Within r²SCAN, HfV₄W [F4̄3m] is found to have a mass per unit volume of 10.45 g/cc, a mean nearest-neighbour (NN) spacing of 2.654 angstrom, a cell parameter a of 7.113 angstrom and an average distance from the Hf site to its 16 nearest neighbors of 2.981 angstrom.
Within HSE06, Cd₂GaBiO₆ [R3] is found to have a mass per unit volume of 8.217 g/cc, a mean nearest-neighbour (NN) spacing of 2.052 angstrom, a cell parameter a of 5.489 angstrom, a unit-cell parameter c of 13.93 angstrom and an average distance from the Ga site to its 6 nearest neighbors of 2.013 angstrom.
Within HSE06, SnZn4Se5 [I-4m2] is found to have a mass per unit volume of 5.019 g/cc, a mean nearest-neighbour (NN) spacing of 2.522 angstrom, a cell parameter a of 4.096 angstrom, a unit-cell parameter c of 30.58 angstrom and an average distance from the Sn site to its 4 nearest neighbors of 2.894 angstrom.
SrCd₂Al₃ [P6/mmm] was studied in r²SCAN, where its mass per unit volume equals 4.849 g/cc, its mean nearest-neighbour (NN) spacing equals 2.929 angstrom, its cell parameter a equals 5.825 angstrom, its unit-cell parameter c equals 4.584 angstrom and its average distance from the Cd site to its 6 nearest neighbors equals 2.843 angstrom.
Within r²SCAN, Zn₂C [P3̄m1] is found to have a mass per unit volume of 6.218 g/cc, a mean nearest-neighbour (NN) spacing of 2.127 angstrom, a cell parameter a of 3.343 angstrom, a unit-cell parameter c of 3.939 angstrom and an average distance from the Zn site to its 3 nearest neighbors of 2.127 angstrom.
Within r²SCAN, CaLaBiTe [R3m] is found to have a mass per unit volume of 6.087 g/cc, a mean nearest-neighbour (NN) spacing of 3.252 angstrom, a cell parameter a of 4.654 angstrom, a unit-cell parameter c of 22.50 angstrom and an average distance from the Bi site to its 6 nearest neighbors of 3.240 angstrom.
Cs₃Rb₃Au₂Br₄ [C2/m] was studied in r²SCAN, where its mass per unit volume equals 4.191 g/cc, its mean nearest-neighbour (NN) spacing equals 3.502 angstrom, its cell parameter a equals 8.722 angstrom, its lattice constant b equals 15.17 angstrom, its unit-cell parameter c equals 8.700 angstrom and its cell angle beta (conventional cell) equals 109.5 deg.
Within r²SCAN, ScMnNiRh [Pmmm] is found to have a mass per unit volume of 7.449 g/cc, a mean nearest-neighbour (NN) spacing of 2.645 angstrom, a Rh–neighbour distance averaged over the 8 closest atoms of 2.671 angstrom and a Ni–neighbour distance averaged over the 8 closest atoms of 2.671 angstrom.
In experiments on InSbO4 (tetragonal, P42/mnm), the density is 6.89 g/cm³ (calculated from lattice parameters). Within HSE06, indium antimonate [I4̄] is found to have a mass per unit volume of 3.519 g/cc, a mean nearest-neighbour (NN) spacing of 1.896 angstrom, a cell parameter a of 5.860 angstrom, a unit-cell parameter c of 8.261 angstrom and an average distance from the Sb site to its 4 nearest neighbors of 1.869 angstrom.
Within r²SCAN, PdSn₂ [Fm3̄m] (-1.5% uniaxial deformation along [001]) is found to have a mass per unit volume of 8.423 g/cc, a mean nearest-neighbour (NN) spacing of 2.803 angstrom, a smallest first-neighbour distance of tin of 2.803 angstrom, a d_max from Sn to its first coordination shell of 2.803 angstrom and a mean transverse normal strain of 0.626 %.
Sc₂RhSn [P4/mmm] was studied in PBEsol, where its mass per unit volume equals 6.771 g/cc, its mean nearest-neighbour (NN) spacing equals 2.856 angstrom, its cell parameter a equals 3.186 angstrom, its unit-cell parameter c equals 7.527 angstrom and its average distance from the Rh site to its 8 nearest neighbors equals 2.768 angstrom.
HfPd2O6 [P-31m] was studied in r²SCAN, where its mass per unit volume equals 8.049 g/cc, its mean nearest-neighbour (NN) spacing equals 2.000 angstrom, its cell parameter a equals 5.084 angstrom, its unit-cell parameter c equals 4.492 angstrom and its average distance from the Hf site to its 6 nearest neighbors equals 2.095 angstrom.
Ag2InBO4 [I-4] was studied in HSE06, where its mass per unit volume equals 6.742 g/cc, its mean nearest-neighbour (NN) spacing equals 1.781 angstrom, its cell parameter a equals 4.951 angstrom, its unit-cell parameter c equals 8.145 angstrom and its average distance from the In site to its 4 nearest neighbors equals 2.051 angstrom.
Within r²SCAN, Pt₂PdGa [Fmmm] is found to have a mass per unit volume of 15.80 g/cc, a mean nearest-neighbour (NN) spacing of 2.581 angstrom, a cell parameter a of 7.644 angstrom, a lattice constant b of 7.791 angstrom, a unit-cell parameter c of 7.993 angstrom and an average distance from the Ga site to its 12 nearest neighbors of 2.770 angstrom.
Mg₂AuRh [P4/mmm] was studied in r²SCAN, where its mass per unit volume equals 9.135 g/cc, its mean nearest-neighbour (NN) spacing equals 2.748 angstrom, its cell parameter a equals 4.307 angstrom, its unit-cell parameter c equals 3.415 angstrom and its average distance from the Rh site to its 8 nearest neighbors equals 2.748 angstrom.
Within PBEsol, In₅N₃P₂ [R3̄m] is found to have a mass per unit volume of 7.255 g/cc, a mean nearest-neighbour (NN) spacing of 2.460 angstrom, a cell parameter a of 3.469 angstrom, a unit-cell parameter c of 44.68 angstrom and an average distance from the P site to its 6 nearest neighbors of 2.671 angstrom.